Computed values

- tetragonal TaCu₅Au₄ (#123): r2SCAN meta-GGA (remark: elastically unstable) second-order elastic constant C11 167 GPa, second-order elastic constant C12 178 GPa, second-order elastic constant C13 153 GPa, second-order elastic constant C33 223 GPa, second-order elastic constant C44 70.2 GPa, second-order elastic constant C66 95.8 GPa
- orthorhombic SrCuScTe₃ (#63): r2SCAN+rVV10 first-order pressure coefficient of the electronic gap -38.3 meV/GPa, theoretical band-gap deformation potential dE_g/d ln V 1.78 eV, theoretical logarithmic volume derivative of the minimum direct bandgap 1.09 eV, bulk modulus of elasticity 46.4 GPa
- orthorhombic LiAm₂O₃ (#71): r2SCAN meta-GGA Am 6d orbital occupancy per atom 1.2, DOS-weighted average of E − EF over occupied Am 6d states -4.65 eV, Am 5f orbital occupancy per atom 6.5, DOS-weighted average of E − EF over occupied Am 5f states -0.83 eV, O 2p orbital occupancy per atom 4.8, DOS-weighted average of E − EF over occupied O 2p states -4.60 eV
- NZP-type RbTi₂(PO₄)₃: r2SCAN meta-GGA elastic shear modulus 62.2 GPa, modulus of elasticity in tension 160 GPa, lateral contraction ratio ν 0.29, crystal density 3.26 g/cc, bulk modulus of elasticity 124 GPa, universal anisotropy index A^U 0.58; vs expt.: bulk modulus = 104 GPa (R-3c, single crystal, high-pressure single-crystal XRD)
- YCuGa (C2/m): r2SCAN meta-GGA absorption cross section per unit volume of a small sphere in water from 400 to 700 nm 22 μm²/μm³, absorption cross section per unit volume of a small sphere in water from 700 to 1350 nm 5.9 μm²/μm³
- tetragonal BaCr₄Sb₂O₁₂ (#87): r2SCAN+U (remark: elastically unstable) second-order elastic constant C11 176 GPa, second-order elastic constant C12 152 GPa, second-order elastic constant C13 88.6 GPa, second-order elastic constant C33 341 GPa, second-order elastic constant C44 78.5 GPa, second-order elastic constant C66 51.5 GPa
- Sr2ZnIn (P4/mmm): r2SCAN meta-GGA formation enthalpy -0.4 eV atom⁻¹
- orthorhombic CuAuAl₂Te₄ (#31): r2SCAN+rVV10 distance to the convex hull 35 meV/atom, E_coh per atom 3.52 eV atom⁻¹, crystal density 6.07 g/cc, DFT+SOC formation energy -0.326 eV atom⁻¹
- trigonal LiSbTeO₆ (#163): r2SCAN shifted to the HSE06 gap refractive index at 589 nm (E ⊥ c) 1.89, index of refraction along c at a wavelength of 589 nm 1.80
- rhombohedral Nb₂V₃Mn (#166): r2SCAN meta-GGA zz component of the Nb electric-field-gradient tensor in its principal axis system -3.04 ×10²¹ V/m², Nb-site field-gradient asymmetry parameter 0.06, magnitude of CQ(Nb) 23.5 MHz, highest Nb NQR frequency 3.92 MHz, zz component of the V electric-field-gradient tensor in its principal axis system -0.70 ×10²¹ V/m², V-site field-gradient asymmetry parameter 0.38
- orthorhombic Zr₂AlSi₂ (#71): r2SCAN meta-GGA Zr 4d orbital occupancy per atom 3.3, DOS-weighted average of E − EF over occupied Zr 4d states -2.60 eV, Al 3p orbital occupancy per atom 2.2, DOS-weighted average of E − EF over occupied Al 3p states -4.49 eV, Si 3p orbital occupancy per atom 2.9, DOS-weighted average of E − EF over occupied Si 3p states -4.07 eV
- monoclinic Al₂SnOCl₆ (#14): r2SCAN+rVV10 theoretical band gap 4.3 eV
- monoclinic Na₂PTe₃ (#12): r2SCAN+rVV10 average QTAIM atomic volume of Na 10.2 Å^3, average QTAIM atomic volume of P 19.0 Å^3, average QTAIM atomic volume of Te 49.9 Å^3
- orthorhombic Li₂V₂O₃(PO₄)₂ (#18): HSE06 hybrid DFT theoretical band gap 3.3 eV
- orthorhombic AgCuSn₂Te₄ (#42): r2SCAN+rVV10 mean interband ε″ (800–2500 nm) 8.1
- orthorhombic Ca(AsF₃)(AsF₆)₂ (#19): r2SCAN meta-GGA E(VB) − E(VB−1) 0.00 eV
- tetragonal ScMgIr₂ (#123): r2SCAN meta-GGA ρ × λ (worst axis) 11.1 ×10⁻¹⁶ Ω m²
- hexagonal YbMgGa₄ (#187): r2SCAN meta-GGA second-order elastic constant C11 122 GPa, second-order elastic constant C12 63.0 GPa, second-order elastic constant C13 32.0 GPa, second-order elastic constant C33 101 GPa, second-order elastic constant C44 51.6 GPa
- tetragonal SrZn₄Sn₃ (#123): r2SCAN meta-GGA magnitude of CQ(Zn) 6.14 MHz, highest Zn NQR frequency 1.78 MHz
- Li3Cr3SiO8 (R-3m): r2SCAN+U theoretical minimum direct band gap 3.49 eV
- monoclinic Ba₃Ge₂As₄ (#15): r2SCAN+rVV10 theoretical band gap 0.1 eV
- Ti3Fe5P4 (Pm): r2SCAN meta-GGA formation enthalpy -0.8 eV atom⁻¹
- FeNi6Rh (P-6m2): r2SCAN meta-GGA free-carrier plasma energy without interband screening 5.33 eV, minimum unscreened plasma energy over polarizations 5.18 eV, plasmonic FOM (−Re ε/Im ε) at 633 nm 0.37, solar absorptance of an opaque sample 30 %, visible light transmittance of a 10 nm film 14 %, width of the energy range where the principal components of Re ε differ in sign 0.00 eV
- Li4MnTi3S8 (R-3m): r2SCAN meta-GGA average QTAIM atomic volume of Li 3.6 Å^3, average QTAIM atomic volume of Mn 10.5 Å^3, average QTAIM atomic volume of Ti 9.4 Å^3, average QTAIM atomic volume of S 26.3 Å^3
- SrB2Se6 (Cmce): HSE06 hybrid DFT theoretical minimum direct band gap 2.53 eV, theoretical band gap with SOC 2.34 eV
- monoclinic Li₂Cd₂TeO₆ (#12): r2SCAN meta-GGA effective mass of electrons 0.39 m₀
- orthorhombic Ca₂NiPd₂ (#71): r2SCAN meta-GGA imaginary dielectric function ε2 (interband only) at 0.5 eV 68, imaginary dielectric function ε2 (interband only) at 0.75 eV 30, imaginary dielectric function ε2 (interband only) at 1 eV 22, imaginary dielectric function ε2 (interband only) at 1.25 eV 22, imaginary dielectric function ε2 (interband only) at 1.5 eV 18, imaginary dielectric function ε2 (interband only) at 2 eV 14
- cubic Fe₁₃Ge₃ (#221): r2SCAN meta-GGA g(EF) 0.65 per eV per atom
- tetragonal Ca₂Zn₄Ga₃Al (#115): r2SCAN meta-GGA magnitude of CQ(Al) 5.99 MHz, highest Al NQR frequency 1.80 MHz
- Y2PdGa10 (I4/mmm): r2SCAN meta-GGA imaginary dielectric function ε2 (interband only) at 0.5 eV 106, imaginary dielectric function ε2 (interband only) at 0.75 eV 63, imaginary dielectric function ε2 (interband only) at 1 eV 32, imaginary dielectric function ε2 (interband only) at 1.25 eV 28, imaginary dielectric function ε2 (interband only) at 1.5 eV 34, imaginary dielectric function ε2 (interband only) at 2 eV 32
- orthorhombic ScTaB₃ (#63): r2SCAN meta-GGA CIELAB lightness L* 72, a* coordinate in CIELAB color space 0.00, CIELAB b* -1, CIELAB chroma C* 1
- monoclinic Mg₃Hf₂NbN₆ (#12): r2SCAN meta-GGA second-order elastic constant C46 37.5 GPa